* AlWO₄ (space group Cmmm), substitutional Ta on the W site, sublattice concentration 1/4: GGA-PBEsol (remark: doubtful: the cell's symmetry or starting geometry may have kept it from a lower structure) density of states within about 0.4 eV of the Fermi level 0.209 states/eV per atom
* InAgLaMg (space group F-43m), substitutional Cd on the In site, sublattice concentration 1/8: r²SCAN density of states within about 0.4 eV of the Fermi level 0.382 states/eV per atom
* Al₂CoTa (space group P4/mmm), neutral vacancy on the Al sublattice, 32-atom supercell: rev-vdW-DF2 density of states within about 0.4 eV of the Fermi level 0.481 states/eV per atom
* Cu₅Sc (space group P6/mmm), substitutional Ag on the Cu site (6-fold site), sublattice concentration 1/30: DFT-LDA density of states within about 0.4 eV of the Fermi level 0.584 states/eV per atom
* Ir₄ZrMg₃ (space group P4/mmm): GGA-PBEsol density of states within about 0.4 eV of the Fermi level 0.414 states/eV per atom
* SnPd₂ (space group P-62m), substitutional Pb on the Sn site (11-fold site), 16.7% Pb substitution: GGA-PBEsol density of states within about 0.4 eV of the Fermi level 0.301 states/eV per atom
* NiLaO₃ (space group R-3c), substitutional Ru on the Ni site, 12.5% Ru substitution: HSE (remark: doubtful) density of states within about 0.4 eV of the Fermi level 0.000 states/eV per atom
* Ag3SbTe4 (space group C2/m), Bi substituting for Te (next to 4 Ag and 2 Sb), 1 in 12: SCAN+rVV10 density of states within about 0.4 eV of the Fermi level 0.422 states/eV per atom
* BaAg10Zn2 (space group P-1), neutral Ag vacancy (site 5 of 6), 26-atom cell: DFT-LDA density of states within about 0.4 eV of the Fermi level 0.327 states/eV per atom
* Ni₂CoMoSi₅ (space group I-4m2), neutral Ni antisite on the Co site, 45-atom supercell: AM05 density of states within about 0.4 eV of the Fermi level 0.459 states/eV per atom
* 6H-FeBaO₃ (space group P6₃/mmc), substitutional Cl on the O site (site 2 of 2), sublattice concentration 1/18: r²SCAN+rVV10 density of states within about 0.4 eV of the Fermi level 0.212 states/eV per atom, spin polarisation near the Fermi level -91.22 %, net spin moment of the cell 19 μB, largest spin moment on one atom 3.778 μB
* As3Se2 (space group R-3m), Pb substituting for As (3-fold site), 1 in 21: HSE06+D3(BJ) density of states within about 0.4 eV of the Fermi level 0.216 states/eV per atom
* ordered RuGe₀.₅Si₀.₅ (space group Fm-3m), substitutional Co on the Ru site, sublattice concentration 1/16: r²SCAN density of states within about 0.4 eV of the Fermi level 0.266 states/eV per atom
* Ba2AgZn7 (space group P-4m2), Cd substituting for Zn (site 3 of 5), 1 in 28: r²SCAN density of states within about 0.4 eV of the Fermi level 0.573 states/eV per atom
* L12-ordered Pt₃Co, substitutional Ti on the Pt site, sublattice concentration 1/24: AM05 density of states within about 0.4 eV of the Fermi level 1.317 states/eV per atom, spin polarisation near the Fermi level -49.14 %, largest spin moment on one atom 1.886 μB
* AlV₂C MAX phase (space group P6₃/mmc), substitutional Pd on the Al site, sublattice concentration 1/8: HISS density of states within about 0.4 eV of the Fermi level 0.447 states/eV per atom
* CoIrTi₄ (space group P4/mmm), substitutional W on the Ti site (next to 4 Co, 1 Ir and 9 Ti), sublattice concentration 1/16: GGA-PBEsol density of states within about 0.4 eV of the Fermi level 0.699 states/eV per atom, net spin moment of the cell 0.000 μB, largest spin moment on one atom 0.000 μB, spin polarisation near the Fermi level 2.94 %
* Fe₂Y₂CSi₂ (space group C2/m): OFR2 density of states within about 0.4 eV of the Fermi level 0.476 states/eV per atom
* trigonal Ti₂C (space group R-3m): GGA-PBEsol (remark: doubtful: it relaxed to a cell whose proportions differ from the given one's by over 8%) density of states within about 0.4 eV of the Fermi level 0.634 states/eV per atom
* ordered Mo₀.₅W₀.₅Ru₂Ni₂ (space group Amm2): HSE density of states within about 0.4 eV of the Fermi level 0.827 states/eV per atom, energy of mixing from MoRu2Ni2 and WRu2Ni2 in the I4mm structure -0.707 meV/atom
* CoIrZr₂ (space group P4/mmm), substitutional Sc on the Zr site, sublattice concentration 1/16: HSE (remark: not the ground state) density of states within about 0.4 eV of the Fermi level 0.395 states/eV per atom, spin polarisation near the Fermi level 47.24 %, net spin moment of the cell 13.97 μB, largest spin moment on one atom 1.885 μB
* Pt₇Cr (space group Fm-3m), substitutional Fe on the Pt site (next to 12 Pt), 3.57% Fe substitution: GGA-PBEsol density of states within about 0.4 eV of the Fermi level 1.204 states/eV per atom, spin polarisation near the Fermi level 27.50 %, net spin moment of the cell 16.8 μB, largest spin moment on one atom 3.210 μB
* B8 AlP, substitutional Ni on the Al site, sublattice concentration 1/18: r²SCAN density of states within about 0.4 eV of the Fermi level 0.182 states/eV per atom
* Si6C5Ge (space group Pm): GGA-PBEsol density of states within about 0.4 eV of the Fermi level 0.088 states/eV per atom